DFT results

Calculations on CoPdNi2 (R3m) with EAM (force field) yield a C44 of 44.12 GPa, a Poisson's ratio (Voigt–Reuss–Hill average) of 0.342, a vL (polycrystal) of 4.792 km s⁻¹, a polycrystalline transverse sound velocity of 2.348 km s⁻¹ and a Debye temperature (elastic) of 341.4 K.
Calculations on GaVO2 (R-3m, No. 166) with PET-MAD-S 1.6 (machine-learned potential) yield a C44 of 116.8 GPa, a Poisson's ratio (Voigt–Reuss–Hill average) of 0.224, a vL (polycrystal) of 7.513 km s⁻¹, a polycrystalline transverse sound velocity of 4.479 km s⁻¹ and a Debye temperature (elastic) of 675.4 K.
With PET-MAD-S 1.6 (machine-learned potential), we obtain for In6AuCuPt4La6 (P-62m, No. 189) a C44 of 45.22 GPa, a frequency of the highest optical mode at Γ in the computed cell of 178.8 cm⁻¹, a ΔE_mix vs. P-62m La3Pt2CuIn3 and P-62m La3Pt2AuIn3 of 1.137 meV per atom, a Poisson's ratio (Voigt–Reuss–Hill average) of 0.290, a vL (polycrystal) of 3.593 km s⁻¹ and a polycrystalline transverse sound velocity of 1.954 km s⁻¹.
Calculations on FeMo2Ta3 (P4/mmm, No. 123) with PET-OMat-S (machine-learned potential) yield a C44 of 54.26 GPa, a Poisson's ratio (Voigt–Reuss–Hill average) of 0.354, a vL (polycrystal) of 4.764 km s⁻¹, a polycrystalline transverse sound velocity of 2.266 km s⁻¹ and a Debye temperature (elastic) of 300.6 K.
With PET-OMAD-S (machine-learned potential), we obtain for MoNb2Zr3N6 (P-6m2, No. 187) a C44 of 126.4 GPa and a Poisson's ratio (Voigt–Reuss–Hill average) of 0.288.
With PET-OMat-S (machine-learned potential), we obtain for Co4NiCu (P3m1) a C44 of 66.44 GPa and a Poisson's ratio (Voigt–Reuss–Hill average) of 0.287.
Calculations on Ni2PtRu (P4/mmm, No. 123) with PET-OMat-S (machine-learned potential) yield a C44 of 131.0 GPa, a Poisson's ratio (Voigt–Reuss–Hill average) of 0.310, a vL (polycrystal) of 5.238 km s⁻¹, a polycrystalline transverse sound velocity of 2.751 km s⁻¹ and a Debye temperature (elastic) of 391.8 K.
With HSE06 hybrid DFT, we obtain for AgPtPdIrO6 (R3, No. 146) a C44 of 61.25 GPa, a frequency of the highest optical mode at Γ in the computed cell of 620.7 cm⁻¹, a ΔE_mix vs. R3 IrPt2AgO6 and R3 IrPd2AgO6 of 20.08 meV per atom, a Poisson's ratio (Voigt–Reuss–Hill average) of 0.368, a vL (polycrystal) of 5.085 km s⁻¹ and a polycrystalline transverse sound velocity of 2.326 km s⁻¹.
With SevenNet-l3i5 (machine-learned potential), we obtain for Zr2GaN (R3m) a C44 of 56.54 GPa, a Poisson's ratio (Voigt–Reuss–Hill average) of 0.357, a vL (polycrystal) of 5.710 km s⁻¹, a polycrystalline transverse sound velocity of 2.695 km s⁻¹ and a Debye temperature (elastic) of 357.1 K.
Calculations on Pd5Ag4 (I4/mmm) with PET-MAD-S 1.6 (machine-learned potential) yield a C44 of 58.40 GPa, a Poisson's ratio (Voigt–Reuss–Hill average) of 0.350, a vL (polycrystal) of 4.023 km s⁻¹, a polycrystalline transverse sound velocity of 1.930 km s⁻¹ and a Debye temperature (elastic) of 256.6 K.
Calculations on GaPdMg (P-62m, No. 189) with PET-OMAD-S (machine-learned potential) yield a C44 of 53.52 GPa, a Poisson's ratio (Voigt–Reuss–Hill average) of 0.316, a vL (polycrystal) of 4.513 km s⁻¹, a polycrystalline transverse sound velocity of 2.340 km s⁻¹ and a Debye temperature (elastic) of 309.4 K.
With PET-OMat-S (machine-learned potential), we obtain for Hf4MgN5 (I4/m, No. 87) a C44 of 145.6 GPa, a Poisson's ratio (Voigt–Reuss–Hill average) of 0.221, a vL (polycrystal) of 6.229 km s⁻¹, a polycrystalline transverse sound velocity of 3.726 km s⁻¹ and a Debye temperature (elastic) of 544.9 K.